Calculated properties

Ni-In compound NiIn<sub>2</sub> in Fm-3m, #225, biaxial ε<sub>∥</sub> = +1%, (001) plane
functional: SevenNet-l3i5 (machine-learned potential)
remark: without LO-TO splitting
highest phonon wavenumber at q = 0 (without LO–TO splitting): 132 cm^-1

SrCaF4 in Cmmm
functional: PBEsol
remark: without LO-TO splitting
highest phonon wavenumber at q = 0 (without LO–TO splitting): 411 cm^-1